First-principles data

With DFT (r2SCAN), we obtain for Rh (Fm$\bar{3}$m) (uniaxial strain ⊥ (110), zero transverse strain) (remark: run without spin, though a magnetic state lies lower at the highest stress; past the first instability in r2SCAN) a d(Rh–Rh) (most elongated Rh–Rh bond, tensile strain ε = 48%) of 3.977 angstrom, a d(Rh–Rh) (most elongated Rh–Rh bond, tensile strain ε = 51%) of 4.058 angstrom, a d(Rh–Rh) (most elongated Rh–Rh bond, tensile strain ε = 54%) of 4.138 angstrom and a d(Rh–Rh) (most elongated Rh–Rh bond, tensile strain ε = 57%) of 4.219 angstrom.